Computed values

r2SCAN molecular dynamics run on AlN(0001), with NH2 on three in four of the top Al atoms and NH3 on the rest, then modified (NH2 replaced by Cl: 1.0 per nm²), recoil ejection of Cl from the surface, outward normal impulse on the chlorine atom, bound to 1 surface aluminum atom and recessed 0.22 Å from the highest atom, recoil energy 6.736 eV, one trajectory in a 1.00 nm² cell at 0 K finished: outward normal displacement of Cl at t = 8.78 fs = 0.52 Å, outward normal displacement of Cl at t = 17.78 fs = 1.04 Å, outward normal displacement of Cl at t = 26.78 fs = 1.53 Å, outward normal displacement of Cl at t = 37.28 fs = 2.07 Å, outward normal displacement of Cl at t = 46.28 fs = 2.51 Å, outward normal displacement of Cl at t = 58.28 fs = 3.06 Å